Relaxed structures from a DFT study of these cases:
- a regular As-As bond with added S near the interface of Al2O3 on As-terminated In0.5Ga0.5As(001)
- a regular As-As bond near the interface of Al2O3 on As-terminated In0.5Ga0.5As(001)

They can include metastable forms and reference structures, such as a clean host or a free molecule. Learned potentials proposed many of the starting structures, and made any amorphous part.

A periodic cell (Al58As56Ga24H4In24O81S, charge -1, net moment 1 μB), relaxed in r2SCAN:
248
Lattice="11.849 0 0 0 11.7451 0 -0.5169 -0.4714 31.2563" pbc="T T T"
As 4.043 4.743 0.142
As 0.961 0.668 0.254
As 8.165 7.663 0.285
As 8.418 1.834 0.399
As 10.637 4.726 0.412
H 5.243 5.637 0.397
As 0.637 6.419 0.5
As 3.533 9.337 0.622
As 9.694 9.582 0.657
In 5.951 2.73 1.315
In 5.856 8.678 1.538
In 11.794 2.662 1.591
Ga 2.736 11.453 1.613
Ga 8.732 11.611 1.806
Ga 2.628 5.7 1.872
Ga 9.024 5.83 1.885
In 11.762 8.528 1.896
As 4.249 1.308 2.911
As 7.389 4.26 3.015
As 10.207 1.278 3.242
As 4.233 7.143 3.156
As 7.334 10.102 3.217
As 1.464 4.061 3.268
As 1.469 10.072 3.293
As 10.179 7.206 3.51
Ga 8.732 2.764 4.549
Ga 2.951 2.679 4.591
In 5.777 5.616 4.598
In 5.712 11.629 4.575
Ga 2.877 8.585 4.654
In 11.716 11.526 4.742
In -0.077 5.572 4.759
Ga 8.699 8.671 4.76
As 1.545 1.257 6.112
As 7.368 1.299 6.062
As 4.227 4.155 6.127
As 10.06 4.17 6.138
As 1.507 7.128 6.141
As 7.322 7.132 6.119
As 4.195 10.112 6.105
As 10.09 10.098 6.206
In -0.118 2.711 7.537
In 5.811 2.717 7.607
Ga 2.845 5.643 7.559
Ga 8.717 5.692 7.567
In 5.768 8.634 7.581
In 11.72 8.582 7.599
Ga 2.843 11.533 7.598
Ga 8.719 11.599 7.57
As 10.111 1.282 9.032
As 1.449 4.209 9.023
As 4.174 7.131 9.028
As 7.37 10.118 9.042
As 4.203 1.248 9.079
As 7.371 4.236 9.069
As 10.079 7.141 9.062
As 1.46 10.078 9.065
Ga 2.812 2.74 10.469
Ga 8.766 2.768 10.477
In 11.661 5.634 10.497
In 5.742 5.691 10.526
Ga 2.809 8.568 10.494
Ga 8.726 8.656 10.503
In -0.152 11.558 10.505
In 5.81 11.556 10.564
As 1.393 7.117 11.948
As 1.415 1.341 11.953
As 7.41 1.356 11.985
As 4.154 4.177 11.98
As 10.106 4.157 12.016
As 7.344 7.179 11.967
As 4.215 10.008 11.95
As 10.092 10.124 11.99
Ga 2.833 -0.192 13.249
Ga 8.795 -0.062 13.446
Ga 2.686 5.582 13.381
Ga 8.688 5.664 13.364
In -0.182 8.603 13.425
In 5.821 2.803 13.491
In 5.791 8.606 13.535
In -0.152 2.731 13.569
As 4.131 1.258 14.748
As 1.406 10.234 14.72
As 4.05 7 14.802
As 10.001 7.101 14.826
As 7.444 10.237 14.87
As 7.343 4.371 15.008
As 10.143 1.297 15.134
As 1.393 4.222 15.083
Ga 2.743 8.675 16.014
In 5.757 -0.037 16.297
Ga 8.838 8.735 16.284
Ga 2.764 2.537 16.389
Ga 8.733 2.923 16.449
In 5.532 5.653 16.526
In 11.526 5.732 16.454
In -0.044 11.489 16.598
As 4.743 9.476 17.34
As 0.775 7.922 17.439
As 6.672 7.869 17.465
As 4.536 3.523 17.74
H 8.445 0.357 17.797
As 2.138 0.604 17.759
As 7.355 1.411 17.815
As 10.688 9.432 17.9
As 9.974 4.521 18.249
H 1.212 7.693 18.868
S 3.894 9.501 19.344
Al 2.993 3.996 19.436
O 1.389 4.708 19.749
O 9.594 -0.245 19.759
O 6.861 5.915 19.815
O -0.02 1.983 19.946
Al -0.173 3.77 19.869
Al 6.891 7.876 19.931
Al 8.614 5.737 19.991
Al 1.575 1.088 20.071
O 6.924 9.645 20.125
Al 7.417 1.768 20.275
O 4.508 0.45 20.4
O 8.754 7.514 20.402
Al 10.385 1.067 20.501
O 9.104 2.353 20.532
Al 8.278 10.706 20.529
O 2.725 2.545 20.601
O 3.813 5.199 20.558
Al 5.476 10.774 20.58
O 6.07 2.866 20.737
Al 4.464 2.048 20.819
Al 5.475 5.762 20.9
O 7.074 0.181 20.958
Al 2.114 5.877 21.053
O 5.522 7.512 21.18
O 1.106 -0.07 21.279
O 2.621 7.528 21.458
O 11.129 3.891 21.591
O 8.725 4.991 21.623
O 0.356 6.432 21.587
Al 9.814 8.29 21.67
O -0.336 8.936 21.837
O 9.082 9.909 21.899
Al 9.314 3.347 22.027
Al 4.151 8.362 21.985
O 4.747 10.072 22.106
O 10.476 0.786 22.284
O 6.231 5.156 22.429
Al 1.06 7.898 22.386
Al 0.618 10.449 22.37
O 4.375 2.743 22.526
Al 6.158 3.369 22.5
O 1.953 4.811 22.515
Al 0.147 5.04 22.626
O 7.771 2.574 22.663
Al 2.696 3.278 22.838
Al 7.897 5.937 22.947
O 9.261 7.207 23
O 1.897 9.449 23.036
Al 9.69 10.892 23.239
Al 11.392 1.882 23.345
O 1.223 2.468 23.333
Al 4.793 11.034 23.614
O 10.079 3.039 23.685
O 4.083 7.759 23.718
O 5.869 0.809 23.786
O 11.372 10.767 23.823
O 8.464 0.097 24.065
O 3.52 0.573 24.149
Al 7.439 1.543 24.079
O 1.204 7.342 24.079
O 7.067 7.11 24.226
O 6.104 3.188 24.338
O 11.405 5.218 24.311
O 8.286 4.89 24.413
O 6.131 10.083 24.419
Al 4.624 1.986 24.499
O 9.027 9.497 24.542
Al 8.77 7.775 24.63
Al 2.569 8.612 24.553
O 3.207 3.35 24.657
Al 5.372 7.22 24.782
Al 9.937 4.326 24.917
O 3.747 10.013 24.866
O -0.061 1.425 25.019
Al 7.705 10.517 25.02
Al 1.479 2.419 25.237
Al 6.668 4.64 25.166
O 5.111 5.513 25.303
Al 0.789 6.129 25.305
Al -0.17 -0.261 25.409
Al 2.996 -0.258 25.686
Al 3.582 4.669 25.844
O 7.826 1.675 25.9
O 2.446 5.944 25.923
O 1.328 10.785 25.939
O 9.517 7.024 25.974
Al 5.3 9.89 26.017
O 0.924 3.728 26.234
O 2.428 1.344 26.297
O 4.92 2.045 26.322
O 5.314 8.128 26.309
O 2.206 8.481 26.313
O 10.283 0.071 26.494
O 9.824 3.479 26.459
Al 9.482 1.691 26.635
O 7.09 10.288 26.645
O 6.814 4.1 26.807
Al 6.522 2.343 26.923
O 0.261 6.762 26.871
O 4.4 11.169 26.885
Al 10.562 7.588 27.24
O 11.118 9.288 27.261
Al 1.113 9.596 27.343
O 3.415 3.907 27.477
Al 2.107 7.025 27.466
Al 3.439 2.088 27.562
Al 1.084 3.715 27.973
Al 5.192 7.658 28.038
Al 10.593 10.851 28.005
O 3.804 6.586 28.212
Al 9.665 3.74 28.331
Al 7.658 10.063 28.312
O 9.33 1.972 28.389
Al 6.731 4.894 28.382
O 6.575 6.629 28.424
O 8.376 8.51 28.426
O 0.435 11.166 28.375
O 6.843 2.107 28.627
O 1.792 2.168 28.626
O 11.329 4.146 28.68
O 1.629 5.386 28.667
O 1.745 8.486 28.658
O 9.026 11.147 28.735
Al 4.723 11.275 28.655
O 8.445 4.955 28.783
O 10.329 6.799 28.834
O 4.692 9.202 28.76
O 4.395 1.383 28.898
Al 3.568 4.983 28.996
O 6.511 11.232 29.047
Al 8.426 6.893 29.115
O 5.344 4.197 29.187
O 2.949 11.064 29.18
Al 7.994 0.838 29.302
Al 1.522 0.485 29.364
Al -0.109 5.772 29.354
Al 3.05 9.301 29.575
Al 5.486 2.476 29.796
H 9.56 9.372 30.482

A periodic cell (Al58As56Ga24H4In24O81S), relaxed in r2SCAN:
248
Lattice="11.849 0 0 0 11.7451 0 -0.5169 -0.4714 31.2563" pbc="T T T"
As 0.923 0.734 0.247
As 7.975 2.13 0.211
As 4.167 4.735 0.209
As 8.127 7.756 0.273
As 10.653 4.841 0.398
H 5.27 5.762 0.41
As 0.675 6.507 0.482
As 9.619 9.714 0.638
As 3.487 9.372 0.665
In 11.814 2.771 1.561
In 5.815 8.736 1.56
Ga 2.662 11.486 1.614
Ga 8.543 0.029 1.718
In 5.75 2.948 1.652
Ga 2.633 5.732 1.887
Ga 9.022 5.941 1.861
In 11.713 8.612 1.869
As 4.134 1.318 2.993
As 10.097 1.397 3.099
As 7.402 4.417 3.1
As 4.203 7.196 3.173
As 7.284 10.19 3.199
As 1.442 4.122 3.285
As 1.405 10.134 3.295
As 10.16 7.292 3.503
Ga 8.703 2.834 4.559
In 11.597 11.618 4.647
In 5.675 11.671 4.618
Ga 2.874 2.725 4.652
In 5.733 5.715 4.671
Ga 2.821 8.642 4.654
Ga 8.675 8.752 4.749
In 11.74 5.645 4.757
As 1.449 1.283 6.095
As 7.345 1.36 6.06
As 4.198 4.194 6.143
As 10.047 4.223 6.134
As 1.479 7.182 6.146
As 7.319 7.212 6.136
As 4.141 10.156 6.112
As 10.064 10.172 6.185
Ga 8.69 -0.098 7.566
In 5.793 2.766 7.625
In 11.702 2.761 7.554
Ga 2.824 5.694 7.563
Ga 8.703 5.735 7.58
In 11.69 8.646 7.594
In 5.732 8.689 7.582
Ga 2.78 11.58 7.601
As 10.093 1.311 9.022
As 1.438 4.254 9.012
As 4.174 7.159 9.02
As 7.342 10.158 9.021
As 4.17 1.296 9.072
As 7.365 4.269 9.081
As 10.074 7.182 9.063
As 1.437 10.106 9.08
In 11.665 -0.159 10.514
Ga 2.807 2.814 10.479
Ga 8.765 2.78 10.484
In 5.741 5.732 10.54
In 11.668 5.669 10.505
Ga 2.816 8.589 10.49
Ga 8.678 8.679 10.486
In 5.784 11.585 10.545
As 1.414 1.382 11.916
As 1.455 7.106 11.949
As 4.225 10.021 11.941
As 7.413 1.338 11.968
As 4.159 4.243 12.016
As 10.111 4.177 11.998
As 7.336 7.204 11.99
As 10.034 10.136 11.959
Ga 2.826 -0.162 13.191
In 11.619 8.556 13.293
In 5.856 2.826 13.44
Ga 8.688 5.658 13.371
Ga 8.751 -0.095 13.483
In -0.129 2.763 13.547
Ga 2.763 5.665 13.507
In 5.779 8.626 13.569
As 1.304 10.245 14.529
As 4.222 1.209 14.68
As 10.101 7.043 14.773
As 7.357 4.325 14.977
As 4.091 7.14 14.996
As 7.475 10.135 14.951
As 10.133 1.33 15.081
As 1.448 4.184 15.104
Ga 2.565 8.802 15.979
In 5.86 -0.054 16.291
Ga 2.966 2.537 16.298
Ga 8.936 8.588 16.291
In -0.17 11.36 16.399
Ga 8.787 2.94 16.481
In 11.532 5.641 16.478
In 5.706 5.712 16.578
As 0.735 7.895 17.403
As 3.73 10.491 17.388
As 2.022 0.562 17.711
As 7.434 7.298 17.678
H 8.501 0.358 17.798
As 7.401 1.401 17.832
As 4.581 3.571 17.763
As 10.71 9.431 17.878
As 10 4.406 18.212
H 1.283 7.762 18.805
S 4.059 9.287 19.236
Al 3.019 4.01 19.457
Al 8.53 6.015 19.745
Al 6.214 8.022 19.679
Al -0.159 3.669 19.83
O 1.381 4.662 19.761
O 9.582 11.407 19.774
O 0.046 1.858 19.914
Al 1.657 1.012 20.115
O 6.75 6.239 20.136
O 6.875 9.583 20.176
O 4.511 0.403 20.273
Al 7.452 1.696 20.316
O 9.398 7.412 20.267
Al 10.413 0.964 20.493
O 9.156 2.25 20.525
O 2.759 2.478 20.499
O 3.771 5.182 20.632
Al 8.291 10.573 20.555
Al 5.505 10.777 20.643
O 6.083 2.787 20.743
Al 4.483 1.991 20.785
O 7.095 0.103 20.996
Al 2.04 5.831 21.078
Al 5.333 5.914 21.11
O 5.126 7.656 21.207
O 1.27 -0.148 21.323
O 8.665 4.945 21.424
O 11.144 3.812 21.547
O 2.49 7.485 21.473
O 0.287 6.37 21.695
Al 9.947 8.192 21.66
Al 9.319 3.364 21.931
O -0.256 8.935 21.922
O 9.136 9.799 21.906
Al 3.841 8.519 22.124
O 4.675 10.156 22.137
O 10.577 0.659 22.269
Al 0.724 10.401 22.412
O 4.355 2.694 22.508
Al 6.159 3.347 22.489
O 1.927 4.754 22.538
O 6.19 5.156 22.504
Al 1.021 7.816 22.47
O 7.784 2.548 22.612
Al 0.12 4.933 22.649
Al 7.954 5.852 22.784
Al 2.704 3.254 22.902
O 9.187 7.168 22.98
O 2.061 9.38 23.014
Al 9.767 10.762 23.235
Al 11.405 1.817 23.334
O 1.24 2.399 23.351
O 10.103 2.992 23.62
Al 4.817 11.05 23.659
O 5.916 0.812 23.788
O 4.01 7.755 23.798
O -0.396 10.693 23.864
O 8.522 -0.006 24.017
Al 7.538 1.464 23.99
O 3.562 0.573 24.199
O 1.136 7.408 24.2
O 6.095 3.241 24.329
O 8.344 4.839 24.274
O 11.429 5.163 24.345
O 7.024 6.92 24.396
O 6.144 10.054 24.426
Al 4.666 2 24.492
Al 8.749 7.653 24.646
O 9.041 9.384 24.561
O 3.201 3.325 24.68
Al 2.566 8.605 24.656
Al 5.308 7.216 24.844
Al 9.933 4.275 24.866
O 3.767 10.011 24.922
O -0.075 1.396 25.04
Al 6.664 4.821 25.014
Al 7.744 10.443 24.998
Al 1.486 2.374 25.271
O 5.017 5.517 25.309
Al -0.136 -0.3 25.435
Al 0.742 6.131 25.377
Al 3.033 -0.264 25.734
O 7.933 1.705 25.77
Al 3.55 4.652 25.86
O 2.401 5.917 25.98
O 9.57 6.955 25.981
Al 5.334 9.892 26.044
O 1.366 10.749 25.97
O 2.448 1.319 26.349
O 4.95 2.045 26.302
O 0.955 3.669 26.29
O 9.865 3.472 26.431
O 5.308 8.138 26.364
O 2.241 8.456 26.405
O 10.307 0.028 26.505
Al 9.555 1.68 26.584
O 7.133 10.281 26.637
Al 6.594 2.45 26.685
O 6.859 4.215 26.673
O 4.44 11.166 26.928
O 0.259 6.731 26.989
Al 10.535 7.59 27.284
O 11.145 9.273 27.301
Al 1.136 9.573 27.4
O 3.471 3.88 27.495
Al 2.127 6.991 27.535
Al 3.515 2.064 27.577
Al 1.118 3.676 28.021
Al 10.629 10.845 28.027
Al 5.202 7.655 28.086
Al 9.699 3.736 28.279
Al 6.773 4.903 28.294
O 3.838 6.553 28.274
Al 7.71 10.043 28.297
O 9.404 1.952 28.357
O 6.924 2.08 28.358
O 6.601 6.634 28.447
O 8.446 8.489 28.377
O 0.472 11.153 28.403
O 1.861 2.155 28.678
O 11.352 4.137 28.69
O 1.688 5.33 28.729
O 1.763 8.467 28.729
Al 4.768 11.26 28.69
O 8.469 4.936 28.75
O 4.713 9.193 28.829
O 9.06 11.144 28.76
O 4.477 1.375 28.939
O 10.321 6.79 28.88
Al 3.638 4.919 29.002
O 6.563 11.211 29.038
Al 8.439 6.883 29.121
Al 8.011 0.857 29.173
O 5.449 4.143 29.177
O 2.985 11.071 29.219
Al -0.086 5.777 29.321
Al 1.557 0.483 29.383
Al 3.065 9.307 29.621
Al 5.723 2.408 29.657
H 9.53 9.425 30.464

A periodic cell (Al58As56Ga24H4In24O81S, charge -2), relaxed in r2SCAN:
248
Lattice="11.849 0 0 0 11.7451 0 -0.5169 -0.4714 31.2563" pbc="T T T"
As 7.966 2.16 0.16
As 4.181 4.758 0.196
As 0.934 0.769 0.254
As 8.137 7.771 0.276
As 10.678 4.89 0.389
H 5.279 5.797 0.364
As 0.7 6.551 0.449
As 9.629 9.738 0.626
As 3.498 9.416 0.68
In -0.017 2.817 1.554
In 5.772 2.994 1.632
In 5.83 8.764 1.562
Ga 2.682 11.537 1.619
Ga 8.556 0.07 1.689
Ga 2.651 5.776 1.867
Ga 9.045 5.979 1.865
In 11.739 8.653 1.854
As 4.159 1.369 2.991
As 10.106 1.439 3.081
As 7.422 4.455 3.095
As 4.219 7.231 3.17
As 7.302 10.237 3.185
As 1.463 4.173 3.275
As 1.42 10.18 3.294
As 10.189 7.338 3.498
In 5.698 -0.029 4.619
Ga 8.723 2.875 4.56
In 11.612 11.674 4.646
Ga 2.895 2.78 4.651
In 5.756 5.758 4.674
Ga 2.843 8.688 4.655
Ga 8.7 8.803 4.743
In 11.767 5.692 4.763
As 1.461 1.349 6.089
As 7.363 1.409 6.059
As 4.215 4.245 6.146
As 10.068 4.268 6.129
As 1.502 7.234 6.148
As 7.339 7.268 6.128
As 4.163 10.202 6.11
As 10.082 10.226 6.183
Ga 2.796 -0.104 7.593
Ga 8.709 -0.046 7.58
In 5.811 2.815 7.636
In 11.721 2.825 7.581
Ga 2.845 5.752 7.58
Ga 8.726 5.789 7.58
In 5.759 8.741 7.599
In 11.714 8.705 7.603
As 10.111 1.364 9.032
As 1.452 4.329 9.033
As 4.196 7.215 9.033
As 7.363 10.217 9.034
As 4.179 1.347 9.066
As 7.385 4.328 9.071
As 10.096 7.238 9.055
As 1.456 10.182 9.072
In -0.163 -0.098 10.544
Ga 8.777 2.842 10.498
Ga 2.821 2.868 10.494
In -0.157 5.762 10.547
Ga 2.843 8.679 10.495
Ga 8.714 8.735 10.505
In 5.786 -0.106 10.564
In 5.762 5.772 10.561
As 1.431 1.444 11.935
As 7.4 1.41 11.962
As 10.131 4.24 11.997
As 4.175 4.283 12.018
As 1.463 7.253 11.958
As 7.361 7.26 11.981
As 4.235 10.088 11.972
As 10.062 10.191 11.981
Ga 2.84 -0.083 13.251
Ga 8.71 5.721 13.385
In -0.166 8.707 13.413
Ga 8.742 -0.027 13.476
In 5.83 2.838 13.503
Ga 2.78 5.772 13.46
In -0.115 2.835 13.581
In 5.819 8.676 13.591
As 1.369 10.383 14.687
As 4.227 1.225 14.775
As 10.138 7.103 14.777
As 10.117 1.365 15.041
As 1.481 4.345 15.026
As 7.359 4.378 14.967
As 4.13 7.173 14.971
As 7.497 10.198 14.953
Ga 2.733 8.896 16.057
Ga 2.949 2.707 16.259
Ga 8.996 8.681 16.282
In 5.713 11.488 16.414
Ga 8.772 2.953 16.451
In 11.542 5.683 16.511
In -0.093 -0.123 16.555
In 5.749 5.786 16.6
As 0.796 7.947 17.364
As 3.614 10.494 17.641
H 8.484 0.336 17.733
As 7.363 1.361 17.747
As 7.513 7.359 17.666
As 1.335 1.776 17.803
As 4.612 3.636 17.757
As 10.795 9.514 17.862
As 9.987 4.37 18.195
H 1.293 7.789 18.784
S 4.173 9.045 19.272
Al 2.981 3.934 19.444
Al -0.098 3.527 19.714
Al 8.52 5.968 19.665
Al 6.228 7.939 19.682
O 1.386 4.646 19.79
O 9.539 11.311 19.792
O 6.712 6.125 20.034
Al 1.608 1.002 20.134
Al 7.418 1.607 20.203
O 6.872 9.489 20.239
O 4.463 0.325 20.295
O -0.039 1.766 20.253
O 9.354 7.351 20.29
O 9.102 2.148 20.52
Al 10.333 0.854 20.561
Al 8.255 10.495 20.591
Al 5.467 10.676 20.629
O 2.753 2.465 20.732
O 3.773 5.096 20.663
Al 4.501 1.908 20.832
O 6.096 2.705 20.752
O 7.053 0.043 20.962
Al 2.05 5.78 21.094
Al 5.351 5.81 21.094
O 1.308 -0.261 21.282
O 8.642 4.871 21.346
O 5.224 7.535 21.329
O 11.099 3.844 21.445
O 2.518 7.428 21.516
O 0.295 6.358 21.698
Al 9.932 8.136 21.666
Al 9.335 3.315 21.857
O -0.276 8.887 21.936
O 9.111 9.731 21.945
Al 3.901 8.424 22.123
O 4.668 10.088 22.154
O 10.516 0.517 22.328
Al 0.712 10.349 22.407
Al 6.205 3.272 22.502
O 1.891 4.674 22.531
O 6.235 5.084 22.503
Al 1.027 7.778 22.486
O 4.42 2.616 22.558
Al 0.09 4.887 22.584
O 7.821 2.507 22.656
Al 2.678 3.127 22.699
Al 7.993 5.755 22.71
O 9.143 7.109 22.984
O 2.022 9.339 23.05
Al 11.408 1.73 23.291
O 1.246 2.277 23.289
Al 9.77 10.693 23.259
O 10.149 2.947 23.548
Al 4.81 10.997 23.659
O 5.922 0.753 23.812
O 3.993 7.72 23.833
O -0.392 10.619 23.9
O 8.508 -0.098 24.05
Al 7.553 1.386 23.984
O 3.559 0.525 24.183
O 8.371 4.802 24.23
O 1.127 7.353 24.219
O 11.42 5.122 24.304
Al 4.645 1.979 24.445
O 6.116 3.207 24.364
O 6.12 9.978 24.435
O 6.992 6.826 24.519
O 3.159 3.27 24.614
O 9.015 9.287 24.601
Al 8.714 7.555 24.664
Al 2.544 8.566 24.656
Al 9.947 4.21 24.802
Al 5.268 7.166 24.885
O 3.746 9.976 24.938
O -0.086 1.374 25.023
Al 6.67 4.848 24.968
Al 7.721 10.355 25.007
Al 1.504 2.361 25.193
O 4.98 5.458 25.294
Al -0.129 -0.318 25.433
Al 0.745 6.044 25.361
Al 3.02 -0.287 25.722
O 7.949 1.676 25.749
Al 3.516 4.585 25.8
O 2.408 5.886 25.982
O 9.557 6.888 26.004
Al 5.301 9.856 26.049
O 1.359 10.735 26.006
O 0.959 3.661 26.231
O 2.428 1.301 26.317
O 4.925 2.031 26.275
O 9.876 3.438 26.386
O 5.269 8.107 26.394
O 2.218 8.429 26.411
O 10.315 -0.003 26.505
Al 9.564 1.649 26.554
Al 6.583 2.469 26.583
O 6.879 4.23 26.637
O 7.096 10.247 26.648
O 4.421 11.147 26.929
O 0.261 6.666 26.989
Al 10.554 7.539 27.259
O 11.136 9.228 27.304
Al 1.125 9.544 27.407
Al 3.506 2.034 27.535
O 3.437 3.847 27.468
Al 2.128 6.959 27.518
Al 1.118 3.651 27.969
Al 10.606 10.804 28.016
Al 5.192 7.635 28.11
Al 9.692 3.726 28.217
O 9.396 1.945 28.327
O 6.906 2.07 28.276
Al 6.771 4.885 28.261
O 3.827 6.534 28.288
Al 7.674 10.037 28.306
O 8.4 8.489 28.42
O 0.439 11.11 28.432
O 6.592 6.611 28.464
O 1.831 2.125 28.644
O 11.345 4.119 28.644
O 8.467 4.914 28.734
O 1.686 5.289 28.717
O 1.756 8.438 28.737
O 9.035 11.139 28.738
Al 4.746 11.251 28.684
O 4.702 9.176 28.848
O 4.453 1.363 28.921
O 10.31 6.776 28.868
Al 3.626 4.886 28.969
O 6.539 11.216 29.04
Al 7.998 0.869 29.115
O 5.436 4.123 29.134
Al 8.43 6.868 29.112
O 2.963 11.055 29.21
Al -0.089 5.755 29.281
Al 1.533 0.468 29.366
Al 5.724 2.39 29.587
Al 3.05 9.294 29.623
H 9.536 9.435 30.449

A periodic cell (Al58As56Ga24H4In24O81S, charge -1, net moment 1 μB), relaxed in r2SCAN:
248
Lattice="11.849 0 0 0 11.7451 0 -0.5169 -0.4714 31.2563" pbc="T T T"
As 0.927 0.748 0.246
As 7.972 2.144 0.188
As 4.173 4.742 0.198
As 8.13 7.763 0.272
As 10.66 4.858 0.388
H 5.273 5.775 0.388
As 0.683 6.522 0.458
As 9.623 9.723 0.631
As 3.49 9.389 0.671
In 11.818 2.789 1.555
In 5.757 2.966 1.64
In 5.819 8.746 1.56
Ga 2.668 11.506 1.616
Ga 8.547 0.045 1.703
Ga 2.638 5.748 1.871
Ga 9.03 5.954 1.858
In 11.724 8.624 1.857
As 4.142 1.338 2.988
As 10.098 1.413 3.088
As 7.408 4.432 3.093
As 4.206 7.207 3.167
As 7.29 10.208 3.189
As 1.449 4.142 3.275
As 1.407 10.151 3.291
As 10.17 7.309 3.496
In 5.682 -0.056 4.615
Ga 2.88 2.747 4.647
Ga 8.708 2.85 4.555
Ga 2.827 8.659 4.649
In 11.599 11.638 4.643
In 5.74 5.731 4.669
Ga 8.684 8.77 4.742
In 11.749 5.663 4.755
As 1.451 1.308 6.085
As 7.349 1.379 6.054
As 4.201 4.214 6.139
As 10.052 4.239 6.126
As 1.485 7.202 6.141
As 7.324 7.234 6.126
As 4.146 10.174 6.105
As 10.068 10.192 6.18
Ga 8.694 -0.079 7.567
In 5.796 2.784 7.626
In 11.707 2.785 7.558
Ga 2.829 5.718 7.566
Ga 8.709 5.755 7.574
In 5.741 8.71 7.583
In 11.697 8.668 7.594
Ga 2.783 11.604 7.592
As 10.097 1.331 9.019
As 1.441 4.281 9.012
As 4.181 7.184 9.018
As 7.346 10.181 9.021
As 4.169 1.314 9.064
As 7.369 4.293 9.07
As 10.079 7.202 9.053
As 1.442 10.137 9.07
In 5.779 -0.142 10.55
In 11.671 -0.134 10.521
Ga 2.81 2.835 10.481
Ga 8.764 2.803 10.482
In -0.174 5.702 10.514
In 5.745 5.748 10.542
Ga 2.826 8.63 10.488
Ga 8.689 8.7 10.488
As 1.419 1.405 11.918
As 1.462 7.159 11.936
As 7.401 1.367 11.957
As 10.114 4.2 11.988
As 4.165 4.258 12.008
As 7.34 7.226 11.979
As 4.223 10.052 11.956
As 10.044 10.155 11.957
Ga 2.831 -0.122 13.227
In -0.197 8.612 13.324
Ga 8.69 5.679 13.368
Ga 8.739 -0.073 13.465
In -0.128 2.789 13.549
In 5.838 2.826 13.466
Ga 2.773 5.711 13.48
In 5.789 8.644 13.577
As 1.325 10.29 14.583
As 4.204 1.243 14.731
As 10.112 7.07 14.752
As 7.478 10.163 14.94
As 10.114 1.343 15.045
As 7.351 4.349 14.97
As 4.101 7.153 14.987
As 1.443 4.266 15.057
Ga 2.648 8.864 16.018
In 5.765 -0.162 16.333
Ga 2.913 2.65 16.298
Ga 8.956 8.62 16.268
In -0.167 11.456 16.437
Ga 8.771 2.935 16.456
In 11.531 5.681 16.478
In 5.725 5.752 16.595
As 0.761 7.925 17.378
As 3.7 10.463 17.542
H 8.489 0.334 17.748
As 1.898 0.838 17.679
As 7.493 7.312 17.669
As 7.379 1.369 17.775
As 4.59 3.597 17.759
As 10.729 9.457 17.852
As 10.01 4.392 18.191
H 1.265 7.766 18.796
S 4.18 9.057 19.265
Al 3.029 3.977 19.474
Al 8.535 5.984 19.704
Al 6.249 7.967 19.689
Al -0.165 3.67 19.829
O 1.395 4.639 19.78
O 9.579 11.385 19.774
O 0.005 1.871 20.005
Al 1.614 1.033 20.107
O 6.738 6.155 20.072
Al 7.446 1.649 20.239
O 6.908 9.528 20.206
O 4.502 0.336 20.271
O 9.382 7.375 20.285
Al 10.39 0.943 20.506
O 9.132 2.222 20.522
O 2.764 2.468 20.614
Al 8.297 10.544 20.558
Al 5.507 10.703 20.629
O 6.093 2.73 20.748
O 3.785 5.144 20.662
Al 4.499 1.92 20.806
O 7.089 0.072 20.967
Al 2.061 5.809 21.097
Al 5.365 5.85 21.114
O 1.249 -0.174 21.287
O 5.24 7.575 21.336
O 8.666 4.907 21.392
O 11.122 3.836 21.541
O 2.526 7.459 21.506
O 0.313 6.364 21.698
Al 9.942 8.17 21.665
Al 9.319 3.334 21.921
O -0.259 8.912 21.92
O 9.14 9.779 21.916
Al 3.91 8.458 22.124
O 4.684 10.118 22.145
O 10.55 0.624 22.282
Al 0.715 10.386 22.398
O 4.393 2.637 22.532
Al 6.185 3.294 22.495
O 1.923 4.712 22.541
O 6.228 5.103 22.51
Al 1.038 7.81 22.475
O 7.806 2.523 22.644
Al 0.123 4.925 22.643
Al 2.698 3.181 22.803
Al 7.983 5.801 22.751
O 9.164 7.144 22.983
O 2.033 9.377 23.034
Al 9.771 10.751 23.232
Al 11.406 1.781 23.328
O 1.243 2.339 23.317
O 10.122 2.968 23.612
Al 4.82 11.022 23.659
O 5.925 0.78 23.805
O 3.999 7.744 23.826
O 11.452 10.678 23.868
O 8.521 -0.045 24.036
Al 7.548 1.429 24
O 3.564 0.55 24.189
O 1.132 7.389 24.208
O 6.108 3.221 24.348
O 8.364 4.821 24.255
O 11.43 5.151 24.341
O 6.139 10.015 24.43
Al 4.661 1.987 24.471
O 7.008 6.863 24.468
O 3.181 3.294 24.641
O 9.031 9.336 24.577
Al 8.731 7.606 24.658
Al 2.555 8.6 24.653
Al 9.943 4.25 24.851
Al 5.286 7.191 24.869
O 3.764 9.998 24.93
O -0.069 1.387 25.04
Al 6.667 4.842 24.984
Al 7.739 10.4 25
Al 1.503 2.366 25.236
O 4.992 5.487 25.296
Al -0.131 -0.309 25.432
Al 0.743 6.109 25.378
Al 3.032 -0.274 25.728
O 7.944 1.693 25.769
Al 3.528 4.618 25.827
O 2.402 5.905 25.984
O 9.572 6.923 25.991
Al 5.324 9.876 26.047
O 1.365 10.74 25.98
O 2.445 1.308 26.336
O 4.942 2.038 26.29
O 0.966 3.66 26.265
O 9.873 3.459 26.423
O 5.293 8.125 26.382
O 2.232 8.445 26.406
O 10.314 0.017 26.505
Al 9.562 1.669 26.579
Al 6.591 2.466 26.64
O 7.122 10.267 26.641
O 6.868 4.23 26.652
O 4.436 11.157 26.93
O 0.261 6.707 27.001
Al 10.539 7.574 27.278
O 11.144 9.257 27.302
Al 1.135 9.562 27.402
O 3.46 3.865 27.479
Al 2.135 6.98 27.529
Al 3.517 2.05 27.559
Al 1.124 3.664 27.998
Al 10.624 10.831 28.023
Al 5.202 7.649 28.101
O 6.921 2.081 28.321
Al 9.701 3.732 28.264
Al 6.775 4.899 28.275
O 3.838 6.547 28.282
Al 7.701 10.041 28.298
O 9.406 1.949 28.352
O 8.436 8.488 28.388
O 0.465 11.136 28.412
O 6.601 6.627 28.456
O 1.855 2.142 28.664
O 11.356 4.132 28.67
O 8.469 4.928 28.744
O 1.695 5.312 28.721
O 1.766 8.458 28.732
Al 4.764 11.258 28.688
O 4.713 9.188 28.841
O 9.054 11.142 28.751
O 4.473 1.371 28.931
O 10.317 6.785 28.878
Al 3.638 4.905 28.983
O 6.559 11.214 29.037
Al 8.008 0.863 29.148
Al 8.437 6.877 29.119
O 5.447 4.137 29.155
O 2.982 11.067 29.218
Al -0.079 5.774 29.29
Al 1.552 0.478 29.376
Al 5.728 2.404 29.626
Al 3.063 9.304 29.623
H 9.532 9.428 30.455
